Computed values

LAK gives a neutral Si vacancy in Si2N2O (space group Cmc21) (30-atom cell) a net spin moment of the cell of 4 μB and a largest spin moment on one atom of 0.649 μB.
LDA predicts that Zn substituting for In in InGa3Se4 (space group P3m1) (1 in 4) (remark: doubtful) has a net spin moment of the cell of 0.000 μB and a largest spin moment on one atom of 0.000 μB.
HSE gives the neutral P vacancy in In₃PSb₂ (space group Cm) (30-atom supercell) a net spin moment of the cell of 1 μB and a largest spin moment on one atom of 0.073 μB.
LDA gives a Hg-on-Ga substitution in GaIn₃O₆ (space group R3) (1 out of 4) a net spin moment of the cell of 0.999 μB and a largest spin moment on one atom of 0.182 μB.
PBEsol+D3(BJ) predicts that a Hg-on-Al substitution in Ga₂InAlO₆ (space group R3) (1 out of 4) has a net spin moment of the cell of 1 μB and a largest spin moment on one atom of 0.168 μB.
LDA predicts that an O-on-F substitution in cadmium difluoride (CdF₂) (space group I4/mmm) (-1.2% equibiaxial strain parallel to (001), O doping level 6.25%) has a net spin moment of the cell of 1 μB and a largest spin moment on one atom of 0.631 μB.
LDA predicts that the neutral Ga vacancy (site 4 of 4) in Ga₄Te₂SeS (space group P3m1) (32-atom supercell) (remark: doubtful) has a net spin moment of the cell of 0.014 μB and a largest spin moment on one atom of 0.003 μB.
rev-vdW-DF2 predicts that a neutral Se-on-P antisite in AlPSe4 (space group C2) (36-atom cell) has a net spin moment of the cell of 0.997 μB and a largest spin moment on one atom of 0.113 μB.
GGA-PBE gives the neutral In vacancy (next to 1 N) in AlIn₃NP₃ (space group Amm2) (32-atom supercell) a net spin moment of the cell of 1.022 μB and a largest spin moment on one atom of 0.387 μB.
PBE+U predicts that Cr substituting for Mn (site 1 of 2) in Mn3O4 (space group I41/amd) (1 in 12) (remark: doubtful: the moment doesn't fit the electron count, so bands are partly filled on this k-mesh) has a net spin moment of the cell of 13.63 μB and a largest spin moment on one atom of 4.476 μB.
HSE predicts that Nb substituting for Mo (next to 6 Se) in MoSeTe (space group P-6m2) (1 in 8) (remark: doubtful) has a net spin moment of the cell of 0.500 μB and a largest spin moment on one atom of 0.050 μB.
r²SCAN+D3(BJ) predicts that a neutral Li vacancy in LiOH (space group P4/nmm) (48-atom cell) has a net spin moment of the cell of 1 μB and a largest spin moment on one atom of 0.073 μB.
GGA-PBEsol predicts that a neutral O vacancy in Ba2OS (space group R-3m) (28-atom cell) (remark: doubtful: the moment doesn't fit the electron count, so bands are partly filled on this k-mesh) has a net spin moment of the cell of 0.854 μB and a largest spin moment on one atom of 0.018 μB.
GGA-PBEsol predicts that a Pt-on-Ni substitution in Cu₃Ni₂ (space group R-3m) (Pt doping level: 7.14%) (remark: doubtful) has a net spin moment of the cell of 0.000 μB and a largest spin moment on one atom of 0.000 μB.
GGA-PBEsol gives the neutral B vacancy (site 1 of 5) in B₅NP₄ (space group Cm) (30-atom supercell) (remark: doubtful) a net spin moment of the cell of 0.102 μB and a largest spin moment on one atom of 0.017 μB.
GGA-PBE gives a Sb-on-Sn substitution in SnCdF₆ (space group R-3) (+3% (0001) epitaxial strain, dopant fraction 1/4) a net spin moment of the cell of 0.926 μB and a largest spin moment on one atom of 0.140 μB.
GGA-PBE gives an As-on-C substitution (site 2 of 5) in SnSi₄C₅ (space group R3m) (1 out of 15) (remark: doubtful) a net spin moment of the cell of 0.123 μB and a largest spin moment on one atom of 0.005 μB.
GGA-PBE gives O substituting for N in Mg2SnSiN4 (space group I-4) (1 in 16) (remark: doubtful: the moment doesn't fit the electron count, so bands are partly filled on this k-mesh) a net spin moment of the cell of 0.779 μB and a largest spin moment on one atom of 0.185 μB.
B3LYP gives neutral interstitial Sr in Mg₂SrN₂ (space group P-3m1) (30-atom supercell) (remark: doubtful) a net spin moment of the cell of 0.000 μB.
MS2 gives a Bi-on-S substitution (site 3 of 5) in Zn₃Cd₃S₅Se (space group P3m1) (1 out of 15) (remark: doubtful: the moment doesn't fit the electron count, so bands are partly filled on this k-mesh) a net spin moment of the cell of 0.758 μB and a largest spin moment on one atom of 0.154 μB.
GGA-PBEsol predicts that a neutral Si vacancy in Li4Mg2SiSn (space group Cmm2) (32-atom cell) (remark: doubtful: the moment doesn't fit the electron count, so bands are partly filled on this k-mesh) has a net spin moment of the cell of 0.733 μB and a largest spin moment on one atom of 0.011 μB.
PBE+D3(BJ) gives a Cd-on-Ga substitution in GaTlSeTe (space group P-6m2) (1 out of 8) (remark: doubtful) a net spin moment of the cell of 0.307 μB and a largest spin moment on one atom of 0.013 μB.
PBE0 gives a Mn-on-Zn substitution (site 2 of 4) in Zn₄CdMgO₆ (space group P3m1) (Mn doping level: 25%) a net spin moment of the cell of 5 μB and a largest spin moment on one atom of 4.521 μB.
LDA predicts that neutral H in an interstitial position in TaSbO₅ (space group Pm) (28-atom supercell) has a net spin moment of the cell of 1 μB and a largest spin moment on one atom of 0.343 μB.